DFT-r2SCAN predicts that Ti2InS4I (space group P4/mmm, #123) (remark: doubtful: it includes the strain energy of another functional's geometry) has a formation energy of -0.87 eV/atom.

DFT-PBE predicts that SnGeSSe (space group P3m1, #156) has a formation energy of -0.27 eV/atom.

DFT-PBEsol predicts that titanium monotelluride (space group Fm-3m, #225) (remark: not the ground state; doubtful) has a formation energy of -0.38 eV/atom.

AM05 predicts that Ga8P3As3Sb2 (space group Pm, #6) (remark: doubtful: it includes the strain energy of another functional's geometry) has a formation energy of -0.26 eV/atom.

PBEsol+D3(BJ) gives Al3P2As (space group P3m1, #156) a formation energy of -0.46 eV/atom.

RPBE gives KTlAl2Cl8 (space group Cmmm) a formation energy of -1.38 eV/atom.

rSCAN gives ScTaMo4 (space group F-43m) (remark: doubtful: it includes the strain energy of another functional's geometry) a formation energy of -0.03 eV/atom.

DFT-PBEsol gives SnZnS2 (space group P4/mmm) (remark: doubtful: it includes the strain energy of another functional's geometry) a formation energy of -0.07 eV/atom.